Calculated properties

slab model of the orthorhombic Pca21 Hf<sub>0.5</sub>Zr<sub>0.5</sub>O<sub>2</sub> (001) surface (free-standing, 6 cation layers), polar axis c, Hf and Zr in alternate planes, in-plane lattice relaxed, with areas as cut, with 1 × (OH⁻ added on the positive face and H⁺ added on the negative face) per 26 Å² cell
functional: r2SCAN+rVV10
remark: not checked against measurements
layer-resolved ECoN, cation layer 1 from the positive (P+) polar surface: 5.6
layer-resolved ECoN, cation layer 2 from the positive (P+) polar surface: 6.8
layer-resolved ECoN, cation layer 3 from the positive (P+) polar surface: 6.7
layer-resolved ECoN, cation layer 4 from the positive (P+) polar surface: 6.8
layer-resolved ECoN, cation layer 5 from the positive (P+) polar surface: 6.6
layer-resolved ECoN, cation layer 6 from the positive (P+) polar surface: 5.7

a free-standing (111) film of 3 cation layers cut from monoclinic (P21/c) HfO2, with 4 H2O taken up on each face per 49 Å² cell
functional: r2SCAN+rVV10
remark: not checked against measurements
ECN of cation layer 1 from each surface, averaged over the two sides: 6.7
ECN of cation layer 2 from each surface, averaged over the two sides: 6.6

free-standing (001) slab of antipolar orthorhombic (Pbca) ZrO<sub>2</sub> with 6 cation layers, indexed on a 10.1 × 5.3 × 5.1 Å cell, at -1.5% biaxial strain, bare
functional: r2SCAN+rVV10
remark: not checked against measurements
ECN of cation layer 1 from each surface, averaged over the two sides: 5.0
ECN of cation layer 2 from each surface, averaged over the two sides: 6.7
ECN of cation layer 3 from each surface, averaged over the two sides: 6.8